Simulation summary

At the r2SCAN meta-GGA level, interstitial C paired with Si substituting for Cu in cubic Cu (Fm3̄m, #225) (separated by 4.04 Å, 1 host atom adjacent to both, 6 Cu around C, 108-site supercell) shows a change in relaxation volume upon pair formation of -0.2 Å3, a greatest distance moved by a host atom of 0.13 Å, a Si Bader charge of 0.11 e, a d_min(Si-Cu) of 2.46 Å, an off-centre shift of silicon relative to its lattice site of 0.04 Å and a C Bader charge of -0.94 e.